We ran B2GP-PLYP-D3(BJ)//ωB97X-D3(BJ) on gaseous AsMe2(OSiMe3) (name: dimethyl(trimethylsiloxy)arsine) (remark: not checked against measurements) and found that its vertical IE is 8.61 eV and its adiabatic IP is 7.92 eV. When an In atom (bonded to 6 O; 2.31 Å from the defect) at an O vacancy (charge +2; the missing O was bonded to 3 In and 1 Zn; nearest metals In at 2.3 Å, In at 2.3 Å, Zn at 2.5 Å, In at 2.5 Å and Ga at 3.4 Å) in amorphous phase of In-Ga-Zn-O with 3:2:1 cation stoichiometry is calculated with LAK on r2SCAN geometries (remark: such values missed their lab check, which had only other elements; a learned potential made the glass; includes a lasting rearrangement of the glass), the ¹¹⁵In nuclear quadrupole coupling constant (C_Q) is -222 MHz. We ran RPBE//r2SCAN+rVV10 on the reaction F* + SiMe3* → SiMe3F (ligand's removal by a reducing agent's fragment; following SiMe3F → SiMe3* + F*; the grafted Si is bonded to three Co of the surface) on clean Co(0001) (A = 0.84 nm² per surface cell) (remark: not checked against measurements; a lower path may exist) and found that its activation energy barrier (E_a) is 0.86 eV. When an argon interstitial defect in IrSi (space group Pnma) (argon pressure of 1 bar, provided no compound is formed) is calculated with r²SCAN (remark: not checked against measurements; the small cell strains the interstitial, raising its energy), the log10 of the argon solubility (atoms per host atom) at 100 °C is -116.1, the log10 of the argon solubility (atoms per host atom) at 400 °C is -67.5 and the log10 of the argon solubility (atoms per host atom) at 800 °C is -44.9.